First-principles data

GGA-PBEsol run on TaNbC (P3m1), (11-20) surface, 7.8 Å film finished: DOS within ~0.2 eV of EF = 0.642 states/eV per atom
GGA-PBEsol run on Co (Fm-3m), (111) surface, 10.0 Å film finished: DOS within ~0.2 eV of EF = 1.137 states/eV per atom, spin polarization P close to the Fermi level = -73.43 %, max. atomic spin moment ms = 1.694 μB
GGA-PBE run on ScNbGa₂ (P4/mmm, no. 123), (110) face, 10.2 Å film finished: DOS within ~0.2 eV of EF = 0.723 states/eV per atom
PBE+D3 run on AuAgSn₂, (10-10) surface slab, about 7 Å thick, with Pb for the outermost Sn finished: DOS within ~0.2 eV of EF = 0.603 states/eV per atom